DFT results

tetragonal MgHf12Al3 (space group P4/mmm, tetragonal), neutral hafnium self-interstitial (Hf(i)), supercell of 32 atoms | r2SCAN meta-GGA | D(E) averaged from about 0.4 eV below to about 0.4 eV above E_F: 0.834 states/eV per atom
rhombohedral Ca12GaAu15 (space group R-3, rhombohedral) | HSE03 | D(E) averaged from about 0.4 eV below to about 0.4 eV above E_F: 0.393 states/eV per atom
hexagonal Sc10Sn3Sb3 (space group P-62m, hexagonal) | r2SCAN-L | D(E) averaged from about 0.4 eV below to about 0.4 eV above E_F: 0.821 states/eV per atom
tetragonal MnRhAsO (space group P4/nmm, tetragonal), neutral nitrogen interstitial (N(i)), supercell of 32 atoms | DFT-LDA | D(E) averaged from about 0.4 eV below to about 0.4 eV above E_F: 0.341 states/eV per atom | spin polarisation near the Fermi level: 6.13 % | total magnetic moment per cell: 2.614 μ_B | largest local magnetic moment (spin contribution): 4.183 μ_B